Simulation summary

Formula & Space group & Method & Remark & Energy of mixing ΔE$_{mix}$ (reference states: Hf$_6$FeNi and Zr$_6$FeNi, both in space group I4/mmm) [meV/atom] \\
\hline
Hf$_{11}$ZrFe$_2$Ni$_2$ & Amm2 & SOGGA & doubtful: it includes the strain energy of another functional's geometry & -4.021 \\